Calculated properties

formula & space group & case & functional & remark & result \\
\hline
Zr3ZnS & Cmcm & neutral S vacancy, S-rich & r2SCAN & - & ΔEf 4.49 eV \\
Cs3Bi2I6Cl3(10-12) & P-3m1, #164 & - & r²SCAN+rVV10 & - & surface formation energy 0.17 J m⁻² \\
lithium aluminum titanium oxide LiAlTiO4 & P4_322, #95 & neutral O monovacancy, oxygen-rich environment & r2SCAN & - & ΔEf 6.32 eV \\
Ba2Sc2O5 & Ima2 & - & HSE06 & - & total magnetic moment per atom 0.00 Bohr magnetons per atom \\
Na2SO3(0001) & P-3, #147 & - & r2SCAN & - & surface formation energy 0.35 J m⁻² \\
Ti3Pd5 intermetallic & P4/mmm, #123 & (001)-oriented surface & r2SCAN & - & surface formation energy 1.95 J m⁻² \\
titanium vanadium carbide Ti4VC5 & I4/mmm, #139 & (001)-oriented surface & r2SCAN & on the first side of (001), O next to Ti, H to C and Ti & kinetic barrier to dissociative adsorption of H2O gas with the r2SCAN meta-GGA 0.04 eV; r²SCAN barrier height ΔE‡ for dissociating adsorbed H2O 0.59 eV; ETS(H2O dissociation, r²SCAN) 0.04 eV \\
Ta4Os intermetallic & R-3m, #166 & (01-12)-oriented surface & r2SCAN & - & WF 3.74 eV \\
TiNb3O6 & R-3 & - & r2SCAN & - & elongation of the Wulff polyhedron 1.48; flatness of the Wulff polyhedron 1; percentage area of the main crystallographic form in the equilibrium habit 99 %; surface energy weighted by Wulff facet area fractions 0.922 J m⁻²; formation energy ΔEf for a 5 nm crystallite -2.674 eV per atom \\
PtCd & P4/mmm & - & r2SCAN & - & shear modulus 53 GPa; Young's modulus of elasticity 144 GPa \\
Hf4C3O(201) & Cmmm, #65 & - & r²SCAN+rVV10 & - & surface formation energy 2.04 J m⁻² \\
A15 Mo3Si(100) & - & - & RPBE & - & RPBE-calculated oxygen adsorption energy ΔE_O* -1.29 eV; RPBE-calculated carbon adsorption energy ΔE_C* 1.72 eV; RPBE adsorption energy difference E_ads(C) − E_ads(O) 3.01 eV \\
strontium molybdenum nitride Sr3MoN4 & Pbca, #61 & - & HSE06 & - & theoretical bandgap 3.26 eV \\
bismuth indium telluride Bi2InTe4 & R-3m, #166 & - & rev-vdW-DF2 & - & volumetric mass density 7.41 g/cm³; signed distance to the hull of all other phases (positive above) 15 meV/atom; D(EF) 0.58 per eV per atom \\
gallium hafnium nitride GaHf4N3 & P6_3/mmc, #194 & (10-12)-oriented surface & r2SCAN & - & WF 3.25 eV \\
Sm2As4O9 & P-1 & Pb on As's site & the study of a defect in HSE06 (with r²SCAN's lattice and size correction) & 4f levels left out & defect acceptor charge transition level (CTL) relative to EV from the HSE06 hybrid functional 0.65 eV; HSE06-calculated depth ΔE of the deepest defect level from the closer of Ec and Ev 0.65 eV \\
SiO2 & Ibam, #72 & Mg-for-Si substitution & the study of a defect (r²SCAN, against HSE06's band edges) & - & formation energy of the defect with the Fermi level at mid-gap, under growth conditions that favour it 3.33 eV \\
zinc nickel tin oxide Zn2Ni3SnO8 & C2/m, #12 & - & r2SCAN & - & total magnetic moment per atom 0.29 Bohr magnetons per atom \\
chromium nickel boride CrNi2B4 & Immm, #71 & (001)-oriented surface & r2SCAN & on (001), S next to Ni, H to B & r2SCAN energy of H2S fragments coadsorbed on neighboring sites -0.91 eV \\
Al2SiTe(110) & I-42d, #122 & - & the study of adsorption in HSE06+D4 (starting from r²SCAN's structures) & - & energy of adsorption of CO from the D4-corrected HSE06 hybrid functional -0.70 eV \\
Nd2CoSb4 & P-4m2 & (101) surface & r²SCAN+rVV10 & - & surface formation energy 1.02 J m⁻² \\
Ti11RhB24 & R-3m & dilute Rh solute & r2SCAN & - & dopant solution energy 1.23 eV; dopant ΔH_sol at saturation 2.10 eV; solute misfit volume ΔV 1.1 Å3; dopant–vacancy binding energy 0.78 eV \\
rubidium lanthanum oxide RbLaO2 & R-3m, #166 & (0001)-oriented surface & r2SCAN & - & surface formation energy 0.53 J m⁻² \\
AgIn intermetallic & Pnma, #62 & - & RPBE & on (210) & EDL capacitance calculated with the RPBE functional 17.3 μF/cm²; DFT-RPBE potential of zero charge (pzc) -0.81 V \\